Simulation summary

crystal; functional; DOS within ~0.2 eV of EF [states/eV per atom]; mean Fermi velocity ⟨vF⟩ [10⁵ m/s]
diyttrium carbide electride; LDA; 0.919; 2.277